First-principles data

protonolysis reaction ZrCl4 + (CH3)2NNH2 → Zr(CH3N(CH3)NH)Cl3 + HCl in the gas phase by ωB97X-D3(BJ) => ΔSr(T = 298 K, P = 1 bar) -21.7 J/(mol K), change in zero-point energy on reaction -12.7 kJ mol⁻¹
ferroelectric Pca2_1 Hf0.5Zr0.5O2(001) film sandwiched between N-terminated TiN(111) electrodes under short-circuit conditions, 8 cation planes thick, ordered alloy, rock-salt TiN strained to fit the film, abrupt single-domain model, polarization counted from cubic fluorite, with 1/2 O added and 1/2 H added for each outermost cation at its top interface by r2SCAN+rVV10 (remark: not checked against measurements; an electrode reconstructed) => difference in average electron barrier height of the two interfaces (polarization up minus down) -1.59 eV, [E(P↑) − E(P↓)]/A 0.52 J/m^2, V_top for equally stable P↑ and P↓ states (first order) -0.42 V